With r²SCAN on HSE06 geometries, we obtain for Cr on Si's site in diamond cubic Si (space group Fd-3m) (charge 0, spin 1, about Td symmetry, nucleus: Si with 4 Si at 2.35 to 2.36 Å, 5.95 Å from the atom with the most spin, mean of 12 alike) (remark: may be spin-contaminated; the isotropic part lacks core polarization) a ²⁹Si isotropic hf coupling (Axx + Ayy + Azz)/3 of 4.34 MHz and an anisotropic ²⁹Si hyperfine constant b (A∥ = a + 2b) of 0.84 MHz.